Simulation summary

GeSi$_{2}$ [P$\bar{3}$m1], under 0.5 GPa; B3PW91; calculated minimum vertical band gap 2.400 eV